At the GGA-PBEsol level, Chevrel-phase Mo₆S₈Sn (+1.6% biaxial strain in the (10-10) plane) (remark: doubtful) shows a mean density of states in a window of roughly ±0.4 eV centred on EF of 0.466 states/eV per atom.

According to optB88-vdW, GeC (space group Pm) (+1% uniaxial strain along [100]) has a mean density of states in a window of roughly ±0.4 eV centred on EF of 0.222 states/eV per atom.

At the TPSS level, C₆Mo₅W (space group Amm2) (-1% uniaxial strain along [001]) shows a mean density of states in a window of roughly ±0.4 eV centred on EF of 0.210 states/eV per atom, a strain energy Es of 1.820 meV atom⁻¹ and a uniaxial stress (tension positive) of -5.582 GPa.

At the r²SCAN level, TaVSn2S6TeSe (space group P3m1) (+2.4% biaxial strain in the (0001) plane, other dimensions held) shows a mean density of states in a window of roughly ±0.4 eV centred on EF of 0.326 states/eV per atom, a spin polarization ratio near the Fermi energy of 42.41 % and a largest atomic spin magnetic moment of 1.467 μB.